According to LAK on r2SCAN geometries, a Zn atom (bonded to 5 O; 3.00 Å from the defect) at interstitial H (charge -1; as H on metal; nearest metals In at 1.8 Å, In at 2.0 Å, Ga at 2.7 Å, Zn at 2.7 Å and Zn at 3.0 Å) in amorphous InGaZnO₄ (remark: such values missed their lab check; a learned potential made the glass; usually not the lowest form at this charge; includes a lasting rearrangement of the glass) has a ⁶⁷Zn C_Q of 30.3 MHz.